When the reaction [CH3S]* + Hf(NMe2)4 → NMe2* + [CH3S]Hf(NMe2)3 (Hf(NMe2)4 = tetrakis(dimethylamido)hafnium) at a full inhibitor layer of methanethiol (bound by MeSH → CH3S* + ½ H2; 6.1 per nm²), less one molecule per cell, on Cu (111), bare (supercell area of 1.48 nm²) is calculated with r²SCAN+rVV10, the d(Hf–S) of the reacting pair at the TS is 2.72 Å, the d(Hf–N) of the reacting pair at the TS is 3.48 Å and the d(N–Cu) of the reacting pair at the TS is 1.97 Å.
When the reaction [C2H5S]* + HfCp(NMe2)3 → NMe2* + [C2H5S]Hf(C5H5)(NMe2)2 (HfCp(NMe2)3 = (cyclopentadienyl)tris(dimethylamido)hafnium) at a full inhibitor layer of ethanethiol (bound by EtSH + OH* → C2H5S* + H2O; 3.3 per nm²) on non-crystalline HfO2 with 6.7 surface OH groups per square nanometer (supercell area of 1.19 nm²) is calculated with r²SCAN+rVV10 (remark: an unconfirmed saddle; one patch of a glass that a learned potential made), the shorter reacting Hf–S bond distance at the saddle point is 2.58 Å, the d_long(Hf-S) of the reacting pairs at the TS is 2.81 Å, the shorter reacting N–Hf bond distance at the saddle point is 2.26 Å and the d_long(N-Hf) of the reacting pairs at the TS is 3.23 Å.